Within HSE06, LaN in Fddd (on the lattice of LaO) (remark: doubtful: the average over energy may be far from the value at the Fermi level itself, and can even change the other way) is found to have a density of states within about 0.4 eV of the Fermi energy of 0.196 states/eV per atom.
Within SOGGA, ZrSc7Sn4 in I-42m is found to have a density of states within about 0.4 eV of the Fermi energy of 0.897 states/eV per atom.
Within r²SCAN, L10 MnPd (uniaxial ε_[110] = -2.25%, ε_⊥ = 0) is found to have a density of states within about 0.4 eV of the Fermi energy of 0.419 states/eV per atom, a maximum zone-centre phonon frequency ω_max of the modelled cell of 224.7 cm^-1, a largest atomic spin magnetic moment of 4.237 μB, an energy difference ΔE with respect to the unstrained lattice of 5.858 meV atom⁻¹ and an axial stress under uniaxial loading (tensile positive) of -5.748 GPa. In the lab, unstrained MnPd (CuAuI type, P4/mmm) shows an ordered moment of 4.4 μB (for Mn, 298 K, neutron diffraction).
TiMoSi in Ima2, orthorhombic was studied in r²SCAN, where its density of states within about 0.4 eV of the Fermi energy equals 0.710 states/eV per atom, its maximum zone-centre phonon frequency ω_max of the modelled cell equals 467.2 cm^-1 and its energy relative to the composition-weighted average of Ti2Si and Mo2Si in their I4/mcm forms equals -60.73 meV atom⁻¹.
LaAgPt2Al2 in Cccm, orthorhombic was studied in mBEEF (remark: doubtful), where its density of states within about 0.4 eV of the Fermi energy equals 0.501 states/eV per atom.
Within LDA, HfZr5N6 in P4/mmm, tetragonal is found to have a density of states within about 0.4 eV of the Fermi energy of 0.310 states/eV per atom.
Within AM05, ZrPd6Pt2 in Immm, orthorhombic is found to have a density of states within about 0.4 eV of the Fermi energy of 0.902 states/eV per atom.
SrAgF4 in I4/mcm, tetragonal was studied in optB88-vdW, where its density of states within about 0.4 eV of the Fermi energy equals 0.450 states/eV per atom.
ordered Hf5Zn0.5Cd0.5 in I4/mmm, tetragonal was studied in PBEsol, where its density of states within about 0.4 eV of the Fermi energy equals 1.104 states/eV per atom, its VRH shear modulus G equals 45.16 GPa, its E_Hill equals 118.9 GPa, its maximum zone-centre phonon frequency ω_max of the modelled cell equals 155.3 cm^-1, its energy relative to the composition-weighted average of Hf5Zn and Hf5Cd in their P4/mmm forms equals 14.45 meV atom⁻¹ and its Poisson's ratio (Hill) equals 0.316.
Within HSE06, In2B4As3Sb3 in P3m1, trigonal is found to have a density of states within about 0.4 eV of the Fermi energy of 0.030 states/eV per atom.
Within PBEsol, W2InGaO8 in Imm2, orthorhombic (under 3 GPa pressure) is found to have a density of states within about 0.4 eV of the Fermi energy of 0.440 states/eV per atom.
Within PBEsol, FePtNi10 in C2/m, monoclinic (-0.8% uniaxial deformation along [010]) is found to have a density of states within about 0.4 eV of the Fermi energy of 1.264 states/eV per atom, a spin polarisation near the Fermi level of -57.66 %, a largest atomic spin magnetic moment of 2.923 μB, an energy difference ΔE with respect to the unstrained lattice of 0.375 meV atom⁻¹ and an axial stress under uniaxial loading (tensile positive) of -1.349 GPa.
Mn2Ru4Al3In3 in I4/mmm (on the lattice of Mn2Fe4Al3In3) was studied in HISS, where its density of states within about 0.4 eV of the Fermi energy equals 0.307 states/eV per atom, its spin polarisation near the Fermi level equals -17.45 % and its largest atomic spin magnetic moment equals 4.531 μB.
Within PBEsol+SOC, AlB2-type ScZn2 is found to have a density of states within about 0.4 eV of the Fermi energy of 0.686 states/eV per atom.
Within vdW-DF3-opt1, Y6C3SeS2 in C2/m, monoclinic is found to have a density of states within about 0.4 eV of the Fermi energy of 0.169 states/eV per atom and an energy relative to the composition-weighted average of Y2CS and Y2CSe in their R-3m forms of 5.235 meV atom⁻¹.
L10 IrMn (uniaxial ε_[001] = +2.25%, ε_⊥ = 0) was studied in r²SCAN, where its density of states within about 0.4 eV of the Fermi energy equals 1.135 states/eV per atom, its maximum zone-centre phonon frequency ω_max of the modelled cell equals 238.2 cm^-1, its largest atomic spin magnetic moment equals 3.565 μB, its energy difference ΔE with respect to the unstrained lattice equals 5.472 meV atom⁻¹ and its axial stress under uniaxial loading (tensile positive) equals 4.897 GPa.